Simulation summary

Formula  Space group  System  Functional  Remark  Formation energy E_f [eV]
HfZr3NbN5  R3m  neutral Zr vacancy (site 1 of 3), 30-atom cell, from the pure elements  PET-OMat-S (machine-learned potential)  -  2.2
CdHg2ZnTe4  P-42m  neutral Hg-on-Cd antisite, 32-atom cell, from the pure elements  PBEsol+D3(BJ)  doubtful: it includes the strain energy of another functional's geometry  0.4
Ge₂Si  C2  V_Ge⁰ defect (site 2 of 4), 24-atom host supercell, Si-rich regime  WC  doubtful: it includes the strain energy of another functional's geometry  2.4
Ta4WC2N3  P3m1  neutral N vacancy (site 1 of 3), 40-atom cell, from the pure elements  hybrid DFT (HSE06)  doubtful: it includes the strain energy of another functional's geometry  4.2
LaRh₂Zn₃  P6/mmm  La_Rh⁰ defect, 36-atom host supercell, chemical potentials taken from the elemental phases  hybrid DFT (HSE06)  doubtful: it includes the strain energy of another functional's geometry  2.8
Hf₂Pt₂InSb  Fdd2  V_In⁰ defect, 24-atom host supercell, chemical potentials taken from the elemental phases  DFT (LDA)  doubtful: it includes the strain energy of another functional's geometry  4.2
TeSe2  C2  neutral Li interstitial, 24-atom cell, Te-rich  rVV10  -  -0.6
calcium silicofluoride  Fm-3m  V_Si⁰ defect, 32-atom host supercell, chemical potentials taken from the elemental phases  r2SCAN+D3(BJ)  doubtful: it includes the strain energy of another functional's geometry  22.5
CrAu₃  I4/mmm  V_Cr⁰ defect, 32-atom host supercell, Au-rich regime  MACE-MPA-0 (machine-learned potential)  -  0.4
YOs₃B₂  P6/mmm  V_Y⁰ defect, 36-atom host supercell, chemical potentials taken from the elemental phases  hybrid DFT (HSE06)  doubtful: it includes the strain energy of another functional's geometry  5.1
AlB3P4  R3m  neutral B-on-P antisite (site 3 of 4), 32-atom cell, from the pure elements  r2SCAN+D3(BJ)  -  1.0
GaAlSb2  R3m  neutral Sb vacancy (next to 4 Al), 32-atom cell, from the pure elements  hybrid DFT (HSE06)  doubtful: it includes the strain energy of another functional's geometry  3.9
FeIr₂  C2/c  V_Ir⁰ defect (next to 4 Fe and 8 Ir), 48-atom host supercell, Fe-rich regime  DFT-PBEsol  -  1.9
PuReB₂  Pnma  Re_Pu⁰ defect, 32-atom host supercell, chemical potentials taken from the elemental phases  DFT-PBEsol  -  2.1
Ta₅VCN₅  P3m1  v_C⁰ defect, 48-atom host supercell, chemical potentials taken from the elemental phases  hybrid DFT (HSE06)  doubtful: it includes the strain energy of another functional's geometry  1.8
Sc3Ni8Sn  Cm  neutral Sc-on-Ni antisite (site 2 of 4), 36-atom cell, from the pure elements  DFT (r2SCAN)  -  1.3